Calculated properties

C1 N2 O2 Y2 in P3̄m1, no. 164, biaxial ε∥ = -1.5%, (0001) plane
functional: r2SCAN meta-GGA
calculated smallest direct gap: 4.514 eV